Computed values

Zn₄RhCa in F4̄3m, no. 216 | r2SCAN | reflectance (450 nm) 55 % | reflectance (550 nm) 58 % | reflectance (633 nm) 57 % | reflectance (650 nm) 55 %
C₂₀H₂₈CoNa₂O₂₆ in P1̄, no. 2 | r2SCAN+U+rVV10 | elastic constant (C24) -0.2 GPa | elastic constant (C25) -0.6 GPa | elastic constant (C26) -11.1 GPa | elastic constant (C34) -1.2 GPa | elastic constant (C35) -2.8 GPa | elastic constant (C36) 2.7 GPa
Al₁₄Cu₃S₂₄ in Cm, no. 8 | r2SCAN | shear modulus 42.7 GPa | Young's modulus 111 GPa | Poisson ratio 0.29 | density 3.02 g/cm³ | hydrostatic bulk modulus 89.7 GPa | universal anisotropy index 0.64
ThPo₂I₂ in C2/m, no. 12 | r2SCAN+rVV10 | band centre from the valence band top (filled shells, I 5p) -2.72 eV
C₁₆H₂₂Br₂N₂ in P1̄, no. 2 | HSE06 | calculated band gap 3.44 eV
Mg₄CaS₅ in C2/m, no. 12 | r2SCAN | nearest neighbours (Mg–S) 2.56 Å | nearest neighbours (Ca–S) 2.75 Å
PdPt14Sn in Amm2 | r2SCAN | nearest neighbours (Pt–Pt) 2.76 Å | nearest neighbours (Pd–Sn) 2.77 Å
GaCo₄Sc₄ in C2/m, no. 12 | r2SCAN | states at the Fermi level 0.69 per eV per atom